With G0W0@ωB97X-D3(BJ)//ωB97X-D3(BJ), we obtain for gaseous PdF(hfac) (name: fluoro(hexafluoroacetylacetonato)palladium) (remark: not checked against measurements) a negative of the energy of occupied level 25 relative to vacuum, counted from the highest, degenerate levels grouped of 26.3 eV, a negative of the energy of occupied level 26 relative to vacuum, counted from the highest, degenerate levels grouped of 33.7 eV, a negative of the energy of occupied level 27 relative to vacuum, counted from the highest, degenerate levels grouped of 34.1 eV and a negative of the energy of occupied level 28 relative to vacuum, counted from the highest, degenerate levels grouped of 38.8 eV.

With G0W0@ωB97X-D3(BJ)//ωB97X-D3(BJ), we obtain for gaseous WF5(NHtBu) (name: (tert-butylamido)pentafluorotungsten) (remark: not checked against measurements) a negative of the energy of occupied level 25 relative to vacuum, counted from the highest, degenerate levels grouped of 36.0 eV, a negative of the energy of occupied level 26 relative to vacuum, counted from the highest, degenerate levels grouped of 36.6 eV and a negative of the energy of occupied level 27 relative to vacuum, counted from the highest, degenerate levels grouped of 37.4 eV.

Calculations on gaseous Ir(MeCp)(cod) (name: (1,5-cyclooctadiene)(methylcyclopentadienyl)iridium) with G0W0@ωB97X-D3(BJ)//ωB97X-D3(BJ) (remark: not checked against measurements) yield a negative of the energy of occupied level 25 relative to vacuum, counted from the highest, degenerate levels grouped of 18.1 eV, a negative of the energy of occupied level 26 relative to vacuum, counted from the highest, degenerate levels grouped of 19.0 eV, a negative of the energy of occupied level 27 relative to vacuum, counted from the highest, degenerate levels grouped of 20.9 eV, a negative of the energy of occupied level 28 relative to vacuum, counted from the highest, degenerate levels grouped of 21.5 eV, a negative of the energy of occupied level 29 relative to vacuum, counted from the highest, degenerate levels grouped of 22.6 eV and a negative of the energy of occupied level 30 relative to vacuum, counted from the highest, degenerate levels grouped of 23.8 eV.

Calculations on gaseous IrCp(vtms) (name: (cyclopentadienyl)(vinyltrimethylsilane)iridium) with G0W0@ωB97X-D3(BJ)//ωB97X-D3(BJ) (remark: not checked against measurements) yield a negative of the energy of occupied level 25 relative to vacuum, counted from the highest, degenerate levels grouped of 22.8 eV, a negative of the energy of occupied level 26 relative to vacuum, counted from the highest, degenerate levels grouped of 23.3 eV and a negative of the energy of occupied level 27 relative to vacuum, counted from the highest, degenerate levels grouped of 27.2 eV.

Calculations on gaseous Ru(EtCp)Et(CO) (name: carbonyl(ethyl)(ethylcyclopentadienyl)ruthenium) with G0W0@ωB97X-D3(BJ)//ωB97X-D3(BJ) (remark: not checked against measurements) yield a negative of the energy of occupied level 25 relative to vacuum, counted from the highest, degenerate levels grouped of 27.1 eV and a negative of the energy of occupied level 26 relative to vacuum, counted from the highest, degenerate levels grouped of 33.3 eV.

With G0W0@ωB97X-D3(BJ)//ωB97X-D3(BJ), we obtain for gaseous Rh(Me-amd)(C2H4)2 (name: (N,N'-dimethylacetamidinato)bis(ethylene)rhodium) (remark: not checked against measurements) a negative of the energy of occupied level 25 relative to vacuum, counted from the highest, degenerate levels grouped of 21.0 eV, a negative of the energy of occupied level 26 relative to vacuum, counted from the highest, degenerate levels grouped of 22.8 eV, a negative of the energy of occupied level 27 relative to vacuum, counted from the highest, degenerate levels grouped of 23.8 eV, a negative of the energy of occupied level 28 relative to vacuum, counted from the highest, degenerate levels grouped of 26.4 eV and a negative of the energy of occupied level 29 relative to vacuum, counted from the highest, degenerate levels grouped of 28.9 eV.

With G0W0@ωB97X-D3(BJ)//ωB97X-D3(BJ), we obtain for gaseous MnCp(CO)(SMe2) (name: carbonyl(cyclopentadienyl)(dimethyl sulfide)manganese) (remark: not checked against measurements) a negative of the energy of occupied level 25 relative to vacuum, counted from the highest, degenerate levels grouped of 20.3 eV, a negative of the energy of occupied level 26 relative to vacuum, counted from the highest, degenerate levels grouped of 22.2 eV, a negative of the energy of occupied level 27 relative to vacuum, counted from the highest, degenerate levels grouped of 23.4 eV, a negative of the energy of occupied level 28 relative to vacuum, counted from the highest, degenerate levels grouped of 25.7 eV, a negative of the energy of occupied level 29 relative to vacuum, counted from the highest, degenerate levels grouped of 26.6 eV and a negative of the energy of occupied level 30 relative to vacuum, counted from the highest, degenerate levels grouped of 32.5 eV.